DFT results

1. PtF5 adsorbate on PtSi(011) with Si termination, indexed with axes b < a < c: rev-vdW-DF2 (remark: some starts fell apart, so it may be short-lived) shortest Pt-Pt bond length at the adsorbate/surface interface 2.71 Å, shortest F–Si bond length between adsorbate and surface 1.68 Å, largest Pt-F bond length inside the adsorbate 2.26 Å
2. Pt(CH3)3/Pt(111) adsorption system: rev-vdW-DF2 shortest Pt-Pt bond length at the adsorbate/surface interface 2.72 Å, r(Pt–C) within the adsorbate 2.06 Å